Compound, Symmetry, Case, Theory, Result, experiment
SiSe₂, Fdd2, -, G₀W₀@r²SCAN, calculated band gap by G0W0 3.83 eV, SiSe2 (phase not stated): band gap = 2.4 eV
AuSiP, R3m, (11-20) surface, r2SCAN meta-GGA, ionization energy 5.7 eV, -